{"compound": "Lu3AlC2F4", "space_group": "Cm", "method": "r2SCAN+D3(BJ)", "mean electron mass [electron masses]": 0.68}